Calculated properties

With DFT-HSE06, we obtain for a neutral vacancy on the In sublattice (site 7 of 8) in In₈P₇Sb in R3m, rhombohedral (48-atom supercell) (remark: doubtful) a total spin magnetic moment of the cell of 0.500 μB and a maximum spin magnetic moment on a single atom of 0.084 μB.
With HSE06+D3(BJ), we obtain for Cl at the S position (next to 2 In and 1 Sc) in ScInS₃ in Cc, monoclinic (site fraction 1/18) (remark: doubtful) a total spin magnetic moment of the cell of 0.000 μB and a maximum spin magnetic moment on a single atom of 0.000 μB.
With DFT (LDA), we obtain for a neutral In interstitial in CsYIn₂Br₆ in R3, rhombohedral (30-atom supercell) (remark: doubtful: the moment doesn't fit the electron count, so bands are partly filled on this k-mesh) a total spin magnetic moment of the cell of 0.556 μB and a maximum spin magnetic moment on a single atom of 0.076 μB.
Calculations on W at the Na position (6-fold site) in Na₂AuSn₃ in P6₃/mmc, hexagonal (site fraction 1/8) with DFT-r2SCAN (remark: doubtful: the moment doesn't fit the electron count, so bands are partly filled on this k-mesh) yield a total spin magnetic moment of the cell of 2.852 μB and a maximum spin magnetic moment on a single atom of 1.968 μB.
With DFT-HSE06, we obtain for a neutral vacancy on the Zn sublattice (site 1 of 3) in MgCd₄Zn₃O₈ in P3m1, trigonal (48-atom supercell) a total spin magnetic moment of the cell of 2 μB and a maximum spin magnetic moment on a single atom of 0.694 μB.
Calculations on a neutral Ti-on-Ag antisite (site 2 of 2) in K2Ag2TiSe4 in C222 (36-atom cell) with DFT-PBEsol yield a total spin magnetic moment of the cell of 1 μB and a maximum spin magnetic moment on a single atom of 0.311 μB.
With TASK, we obtain for a neutral vacancy on the Rb sublattice (next to 2 Br, 3 Cl and 1 H) in Rb₄HCl₂Br in P2/m, monoclinic (32-atom supercell) a total spin magnetic moment of the cell of 1 μB.
Calculations on C at the N position in Na₅WNO₄ in Cmc2₁, orthorhombic (site fraction 1/4) with DFT-PBEsol yield a total spin magnetic moment of the cell of 1 μB and a maximum spin magnetic moment on a single atom of 0.385 μB.